DFT-HSE06 predicts that monoclinic K<sub>2</sub>NaUBr<sub>8</sub> in No. 10 has a theoretical E<sub>g</sub> (direct) of 1.75 eV.

r²SCAN+rVV10 predicts that monoclinic Ca<sub>4</sub>Te<sub>3</sub>S in No. 13 has a theoretical E<sub>g</sub> (direct) of 1.83 eV and a theoretical band gap including spin-orbit coupling of 1.61 eV.